Computed values

[r2SCAN molecular dynamics] hydroxylated monoclinic HfO2(-111), with 2.3 terminal OH, 2.3 bridging OH and 2.3 H2O per nm², recoil ejection of Hf from the surface, kick along the outward normal to the Hf atom, which has 6 Hf-O bonds to the surface and lies 2.31 Å below the highest atom, 1.31 nm² cell at 0 K, one trajectory after a recoil of 20.85 eV, the departing fragment being the kicked atoms with any ligands that hung on them, less any that have broken away (remark: may be off, as the trajectory didn't conserve energy well): rise of the departing fragment at 11.8 fs = 0.55 angstrom, rise of the departing fragment at 23.8 fs = 1.06 angstrom, rise of the departing fragment at 35.8 fs = 1.50 angstrom, rise of the departing fragment at 52.3 fs = 2.02 angstrom, rise of the departing fragment at 70.3 fs = 2.51 angstrom, rise of the departing fragment at 94.3 fs = 3.02 angstrom